DFT results

[DFT-r2SCAN] Ba2MgAu4Sn3 (P-4m2): states at the Fermi level = 0.39 per eV per atom
[DFT-r2SCAN] intermetallic Mg₄NiPd (P4/mmm): states at the Fermi level = 0.40 per eV per atom